{"compound": "Bi2 Ge1 Te4", "space_group": "P-3m1", "method": "r²SCAN+rVV10", "net magnetic moment [μB per atom]": 0.00}
{"compound": "Ce1 Li2 P2", "space_group": "P-3m1", "method": "r²SCAN+rVV10", "net magnetic moment [μB per atom]": 0.00}
{"compound": "Ni6Si2B", "space_group": "P-62m", "method": "r2SCAN meta-GGA", "net magnetic moment [μB per atom]": 0.00}
{"compound": "F1 Mo1 Na1 O3", "space_group": "P2_1/m", "method": "HSE06 hybrid DFT", "net magnetic moment [μB per atom]": 0.00}
{"compound": "NbCuP2", "space_group": "I-42d", "method": "r2SCAN meta-GGA", "net magnetic moment [μB per atom]": 0.00}
{"compound": "ordered Na0.5Li0.5GaTe2", "space_group": "C2/c", "method": "r²SCAN+rVV10", "net magnetic moment [μB per atom]": 0.00}
{"compound": "Ga4 Ge3 Pt1 Te6", "space_group": "P-3m1", "method": "r²SCAN+rVV10", "net magnetic moment [μB per atom]": 0.00}
{"compound": "Na1 Se5 Y4", "space_group": "R-3m", "method": "r²SCAN+rVV10", "net magnetic moment [μB per atom]": 0.00}
{"compound": "LuMn3B2", "space_group": "P6/mmm", "method": "r2SCAN meta-GGA", "net magnetic moment [μB per atom]": 1.10}
{"compound": "NaPdGeH", "space_group": "P4/nmm", "method": "r2SCAN meta-GGA", "net magnetic moment [μB per atom]": 0.00}
{"compound": "Cs2 Hf2 K1 S10 Sc3", "space_group": "Cm", "method": "r²SCAN+rVV10", "net magnetic moment [μB per atom]": 0.00}
{"compound": "H2 O1", "space_group": "Cmc2_1", "method": "r2SCAN meta-GGA", "net magnetic moment [μB per atom]": 0.00}
{"compound": "half-Heusler VCoGe", "method": "r2SCAN meta-GGA", "net magnetic moment [μB per atom]": 0.00}
{"compound": "K1 Nb1 O6 Sr1 Ti1", "space_group": "F-43m", "method": "r²SCAN+rVV10", "net magnetic moment [μB per atom]": 0.00}
{"compound": "As11 P3 Sr3", "space_group": "P1", "method": "r²SCAN+rVV10", "net magnetic moment [μB per atom]": 0.00}
{"compound": "Ca2MgN2", "space_group": "Cmc21", "method": "r2SCAN meta-GGA", "net magnetic moment [μB per atom]": 0.00}
{"compound": "Ca1 Mg2 Sb2", "space_group": "P-3m1", "method": "r²SCAN+rVV10", "net magnetic moment [μB per atom]": 0.00}
{"compound": "SrCd2Sb2", "space_group": "P-3m1", "method": "r2SCAN meta-GGA", "net magnetic moment [μB per atom]": 0.00}
{"compound": "Ge1 O4 Pt1", "space_group": "Fdd2", "method": "r2SCAN meta-GGA", "net magnetic moment [μB per atom]": 0.00}
{"compound": "Ba1 Si2", "space_group": "P6_3/mmc", "method": "r2SCAN meta-GGA", "net magnetic moment [μB per atom]": 0.00}
{"compound": "Ru2 Ta3 V1", "space_group": "Cmmm", "method": "DFT (PBE)", "net magnetic moment [μB per atom]": 0.00}
{"compound": "MgIn2Se4", "space_group": "P-1", "method": "r2SCAN meta-GGA", "net magnetic moment [μB per atom]": 0.00}
{"compound": "Bi1 Nb2 O8 Y1", "space_group": "P2", "method": "r²SCAN+rVV10", "net magnetic moment [μB per atom]": 0.00}
{"compound": "NbIrGe", "space_group": "Pnma", "method": "r2SCAN meta-GGA", "net magnetic moment [μB per atom]": 0.00}
{"compound": "I1 Li1 Mg2 O6", "space_group": "R3", "method": "r2SCAN meta-GGA", "net magnetic moment [μB per atom]": 0.00}
{"compound": "H1 Mo1 O3", "space_group": "P1", "method": "r²SCAN+rVV10", "net magnetic moment [μB per atom]": 0.00}
{"compound": "KBa2Si2Cl", "space_group": "Cmmm", "method": "DFT (PBEsol)", "net magnetic moment [μB per atom]": 0.00}
{"compound": "Hg1 Pt4 S5", "space_group": "P2/c", "method": "r²SCAN+rVV10", "net magnetic moment [μB per atom]": 0.00}
{"compound": "Ba2CdTe3", "space_group": "Pnma", "method": "r²SCAN+rVV10", "net magnetic moment [μB per atom]": 0.00}
{"compound": "Cd1 Te1", "method": "r2SCAN meta-GGA", "net magnetic moment [μB per atom]": 0.00}
{"compound": "N3 Zn1 Zr2", "space_group": "R3m", "method": "r²SCAN+rVV10", "net magnetic moment [μB per atom]": 0.00}
{"compound": "Li3Ag3Pb2", "space_group": "R3m", "method": "r2SCAN meta-GGA", "net magnetic moment [μB per atom]": 0.00}